Simulation summary

Compound; Symmetry; System; Functional; Result
ordered In0.25Sc0.75N; Pmm2; -; PBE; "density 4.557 g/cm³; mean distance to the nearest neighbour 2.148 Å; lattice constant a 3.744 Å; lattice constant b 4.577 Å; lattice constant c 6.501 Å; mean distance from the Sc site to its 4 nearest neighbours 2.184 Å"
ordered In0.5Ga0.5Sb; P3m1; +1.5% shear, axes [11-20] and [1-100]; LDA; "energy relative to the unstrained cell 0.471 meV/atom; shear stress 0.358 GPa"